At the r2SCAN level, cubic CdCsH$_{3}$ (Pm$\bar{3}$m) shows a density of 5.180 g/cm³, a mean distance to the nearest neighbour of 2.329 Å, a lattice constant a of 4.302 Å and a mean distance from the Cd site to its 6 nearest neighbours of 2.151 Å.
At the PBEsol level, orthorhombic ordered Sn$_{0.25}$Ge$_{0.5}$Si$_{0.25}$O$_{2}$ (Cmmm) (uniaxial strain ε = +1.6% along [010]) shows a computed band gap of 1.69 eV.
At the r2SCAN level, hexagonal Al$_{3}$AuGe$_{2}$In$_{3}$ (P$\bar{6}$2m) shows a density of 7.088 g/cm³, a mean distance to the nearest neighbour of 2.741 Å, a lattice constant a of 6.982 Å, a lattice constant c of 4.260 Å and a mean distance from the Au site to its 9 nearest neighbours of 2.774 Å.
According to PBEsol, orthorhombic CdHgMgSe$_{3}$ (C222$_{1}$) (remark: without LO-TO splitting) has a highest zone-center phonon frequency of 284 cm-1.
At the AM05 level, rhombohedral Ru$_{2}$Te$_{3}$ (R$\bar{3}$) shows a computed band gap of 0.00 eV.
At the r²SCAN+D3(BJ) level, rhombohedral CH$_{6}$F$_{6}$N$_{3}$As (R$\bar{3}$m) (remark: doubtful: two programs disagree under rVV10) shows a mean distance to the nearest neighbour of 1.327 Å, a shortest distance from F to its first shell of neighbours of 1.740 Å and a longest distance from F to its first shell of neighbours of 1.741 Å.
At the PBEsol level, monoclinic AlLu$_{2}$O$_{6}$Sc (C2/m) shows a lowest optical phonon at the zone centre (negative if imaginary) of -69.02 cm⁻¹, a mean electronic relative permittivity of 4.531 and a long-wavelength refractive index (mean over directions) of 2.128.
According to SevenNet-l3i5 (machine-learned potential), 4H-CSi (initial symmetry P63mc, configuration 1) has an energy relative to the R3m structure of 0.93 meV/atom.